{"formula": "BaSr5S2Se4", "sg": "Cm", "xc": "DFT (LDA)", "direction-averaged hole mass mh (harmonic mean) [m₀]": 0.435}